First-principles data

formula	system	method	remark	O 1s XPS binding energy shift (initial-state approximation) referenced to the mean of all O sites in the defect-free film [eV]	initial-state oxygen 1s core-electron binding energy minus that of the same atom without the defect [eV]
a-InGaZnO4	O atom (bonded to 2 In, 1 Ga and 1 Zn; 3.82 Å from the defect) at interstitial H (charge -1; as a hydroxyl; nearest metals Ga at 2.5 Å, In at 2.6 Å, Zn at 2.8 Å, Zn at 2.9 Å and In at 3.1 Å)	r²SCAN	not checked against measurements; a learned potential made the glass; it may ionize in a larger cell; metals trap two of the electrons, and in HSE06 such forms are almost never as stable as charge +1; without the cell's charged background, about 0.2 eV higher per unit of positive charge; with the core hole its sign may differ	0.27	-0.28